Calculated properties

Calculations on a C atom (bonded to H, 2 C and Mg; one of 5 alike) of intact adsorbed MgCp2 on Ru(0001), with a quarter layer of O in hcp hollows (2×2) (coverage 0.99 per nm²) with r2SCAN ΔSCF on r2SCAN+rVV10 geometries (remark: its lab check passed, but had no case like this; partly dissociated, with a bond stretched by over 18%) yield a C 1s BE (vs. EF, one-point calibration to experiment) of 284.16 eV.